Formula & Space group & System & measured & Theory & Remark & Result \\
\hline
ordered Ge1.5Si1.5N4 & R3, #146 & +0.75% axial strain in the [0001] direction & - & PBEsol & doubtful & direction-averaged hole mass mh (harmonic mean) 1.317 m0 \\
BaSrTi2O6 & P4mm & - & - & WC & doubtful & direction-averaged hole mass mh (harmonic mean) 1.242 m0 \\
ordered Mg0.25Cd0.25Zn0.5O & Ima2, #46 & - & - & PBEsol+U & - & direction-averaged hole mass mh (harmonic mean) 0.663 m0 \\
Sc3InS3Se3 & R3m & - & - & PBE+D3(BJ) & - & direction-averaged hole mass mh (harmonic mean) 0.642 m0 \\
W2Se3S & - & sheet & - & r2SCAN+rVV10 & - & direction-averaged hole mass mh (harmonic mean) 0.431 m0 \\
PbZnSe2 & P-6m2 & - & - & r2SCAN+rVV10 & - & direction-averaged hole mass mh (harmonic mean) 1.077 m0 \\
Y2SeTe2 & P-6m2, #187 & - & - & PBE & - & direction-averaged hole mass mh (harmonic mean) 0.222 m0; isotropic shear modulus μ (Hill approximation) 13.49 GPa; VRH Young's modulus 36.75 GPa; elastic stiffness constant C11 68.31 GPa; elastic stiffness constant C12 54.34 GPa \\
InAl2P3 & P3m1, #156 & - & - & PBE+D3(BJ) & - & direction-averaged hole mass mh (harmonic mean) 0.300 m0 \\
ZrTi3O8 & C222 & +2.4% biaxial strain in the (010) plane & - & PW91 & doubtful & direction-averaged hole mass mh (harmonic mean) 2.190 m0 \\
HfGeSi2O8 & Imm2 & +2% biaxial strain in the (001) plane, other dimensions held & - & AM05 & - & direction-averaged hole mass mh (harmonic mean) 1.681 m0 \\
ScGe2SbTe5 & P3m1, #156 & under biaxial strain of -1.6% in the (0001) plane & - & rVV10 & - & direction-averaged hole mass mh (harmonic mean) 0.158 m0; total energy per atom referenced to zero strain 3.907 meV/atom; mean in-plane stress (negative in compression) -1.308 GPa \\
Ba2LaNbS6 & C2/m, #12 & - & - & PBE & - & direction-averaged hole mass mh (harmonic mean) 1.436 m0 \\
Sn2AsPCl2 & - & two-dimensional structure & - & PBEsol & - & direction-averaged hole mass mh (harmonic mean) 0.205 m0 \\
VCoSi & F-43m, #216 & - & - & PBEsol & - & direction-averaged hole mass mh (harmonic mean) 0.670 m0 \\
GeSi2O6 & C2 & +1.6% biaxial strain in the (100) plane, other dimensions held & - & PBE & doubtful & direction-averaged hole mass mh (harmonic mean) 3.502 m0 \\
Ba2PbTiO6 & Pmm2, #25 & -3.6% axial strain in the [100] direction & - & revTPSS & doubtful & direction-averaged hole mass mh (harmonic mean) 2.187 m0 \\
columbite titanium dioxide & - & ε_biax = +2% in the (100) plane, all other strains zero & unstrained TiO2 (anatase, I41/amd): hole mass 0.8 m_e (298 K) & LDA & - & direction-averaged hole mass mh (harmonic mean) 1.047 m0; total energy per atom referenced to zero strain 11.86 meV/atom; mean in-plane stress (negative in compression) 9.759 GPa \\
Ag4OS & P-43m, #215 & - & - & PBEsol & - & direction-averaged hole mass mh (harmonic mean) 0.422 m0; elastic stiffness constant C11 70.60 GPa; elastic stiffness constant C12 68.95 GPa; elastic stiffness constant C44 -2.81 GPa \\
La2NiO4 & Fmmm, #69 & [110]–[001] shear strain: +4.5% & - & PBE & doubtful & direction-averaged hole mass mh (harmonic mean) 0.528 m0 \\
ordered Ga0.75Al0.25P & Pmm2, #25 & uniaxial ε_[001] = -3%, ε⊥ = 0 & - & PBE & - & direction-averaged hole mass mh (harmonic mean) 0.251 m0; total energy per atom referenced to zero strain 7.805 meV/atom; uniaxial stress (tension positive) -3.865 GPa \\
SnGeO2 & P4/nmm & - & - & rev-vdW-DF2 & - & direction-averaged hole mass mh (harmonic mean) 2.722 m0 \\
hafnium silicate (HfSiO4) & P2, #3 & [001]–[010] shear strain: +3% & - & PBEsol & doubtful & direction-averaged hole mass mh (harmonic mean) 2.304 m0 \\
indium phosphide (InP) & - & - & hole mass 0.56 m_e (300 K) & revPBE & - & direction-averaged hole mass mh (harmonic mean) 0.093 m0 \\
YScIn2N4 & P2/m & - & - & PBE & doubtful & direction-averaged hole mass mh (harmonic mean) 0.608 m0 \\